First-principles data

* clean W(110) surface, reaction Mo(CO)6 → Mo(CO)5* + CO* at a full inhibitor layer of trimethoxy(phenyl)silane (bound by SiPh(OMe)3 → SiC9H13O3* + ½ H2; 1.3 per nm²), less one molecule per cell,, 1.48 nm² cell, gas at 10 Pa: transition-state theory on rev-vdW-DF2//r2SCAN+rVV10 (remark: not checked against measurements; an upper limit; with estimated vibrations) lg(r_net / s⁻¹) per site, competing pathways excluded, T = 150 °C 4.2, lg(r_net / s⁻¹) per site, competing pathways excluded, T = 250 °C 4.2, lg(r_net / s⁻¹) per site, competing pathways excluded, T = 350 °C 4.1
* non-crystalline HfO2 with 6.7 surface OH groups per square nanometer, reaction MoCl5 → MoCl4* + Cl* at a full inhibitor layer of acetylacetone (enol) (bound by Hacac + OH* → C5H7O2* + H2O; 3.3 per nm²), 1.19 nm² cell: HSE06-D3(BJ)//r2SCAN+rVV10 (remark: not checked against measurements; one patch of a glass that a learned potential made; the top may be a constrained point on the way into the layer; the top of the way in, as none of the reaction's own was located) saddle-point energy relative to the isolated reactants 1.16 eV, shift of the transition-state energy by the inhibitor, inhibited less uninhibited surface, each at its best site 4.05 eV
* methylated amorphous SiO2 (a model of SiOCH), with 2.8 Si-CH3 and 1.4 OH per nm², carrying the product of O-H* + Ru(dmpd)2 → O-Ru(dmpd)* + Hdmpd, H2 adsorbed, 1.45 nm² cell: r2SCAN+rVV10 (remark: one patch of a glass that a learned potential made; the precursor's own reaction is doubtful; the slab may have a lower form) d_min(H_molecule–Ru_surface) 1.77 Å, (d_ads − d_gas)/d_gas for the molecule's most stretched H-H bond 13 %, total Bader charge of the adsorbed molecule -0.02 e
* clean TiN(100) surface, tricarbonyl(trimethylenemethane)ruthenium adsorbed on a full inhibitor layer of CF3C2H4SH (bound by CF3C2H4SH → C3H4SF3* + ½ H2; 5.6 per nm²), less one molecule per cell,, 1.78 nm² cell: transition-state theory on optB88-vdW//r2SCAN+rVV10 (remark: not checked against measurements; its electronic state is in doubt; with estimated vibrations) Arrhenius activation energy Ea,des for desorption of the intact molecule, T = 250 °C 0.66 eV, log10 of the molecular desorption rate constant in s⁻¹ at 150 °C 9.6, log10 of the molecular desorption rate constant in s⁻¹ at 250 °C 11.2, log10 of the molecular desorption rate constant in s⁻¹ at 350 °C 12.2
* clean Ru(0001) surface, HfCl4 adsorbed on a full inhibitor layer of imidazole (bound by imidazole → C3H3N2* + ½ H2; 4.4 per nm²), less one molecule per cell,, 1.57 nm² cell: optB88-vdW//r2SCAN+rVV10 (remark: not checked against measurements) molecular adsorption energy (negative if bound) -2.51 eV
* clean Cu(111) surface, reaction [CHO2]* + Ru(tmm)(CO)3 → [CHO2]Ru(tmm)(CO)2* + CO (Ru(tmm)(CO)3 = tricarbonyl(trimethylenemethane)ruthenium) at a full inhibitor layer of HCOOH (bound by HCOOH → CHO2* + ½ H2; 6.7 per nm²), less one molecule per cell,, 1.48 nm² cell: r2SCAN+rVV10 QTAIM charge of the reacting O atom at the transition state -1.22 e, QTAIM charge of the reacting Ru atom at the transition state 0.88 e, QTAIM charge of the reacting C atom at the transition state 0.95 e
* clean Mo(110) surface, reaction MoF6 → MoF5* + F* at a full inhibitor layer of pyridine (bound by pyridine → C5H4N* + ½ H2; 4.6 per nm²), 1.54 nm² cell: optB88-vdW//r2SCAN+rVV10 (remark: not checked against measurements) reaction energy with the products still adsorbed, referenced to the separated reactants -1.05 eV
* amorphous MoO3 with an OH density of 4.1 nm⁻², as a model of native Mo oxide, reaction O-H* + Hf(NMe2)4 → O-Hf(NMe2)3* + HNMe2 (Hf(NMe2)4 = tetrakis(dimethylamido)hafnium) at a full inhibitor layer of 3-hexyne (bound by hexyne + H* → C6H11*; 2.7 per nm²), less one molecule per cell,, 1.46 nm² cell: rev-vdW-DF2//r2SCAN+rVV10 (remark: not checked against measurements; a surface atom is drawn up, over an unknown barrier; one patch of a glass that a learned potential made) reaction energy with the products still adsorbed, referenced to the separated reactants -1.85 eV, ΔEr for non-interacting reactants going to non-interacting products -1.21 eV
* non-crystalline Al2O3 with 7.2 surface OH groups per square nanometer, H2 adsorbed on a full inhibitor layer of butanoic acid (bound by nPrCOOH + OH* → C4H7O2* + H2O; 4.5 per nm²), 1.11 nm² cell: rev-vdW-DF2//r2SCAN+rVV10 (remark: r2SCAN+rVV10 missed its lab check on layers' densities and losses; one patch of a glass that a learned potential made; the reference surface relaxed to a lower form; the slab has a lower form) molecular adsorption energy (negative if bound) -0.08 eV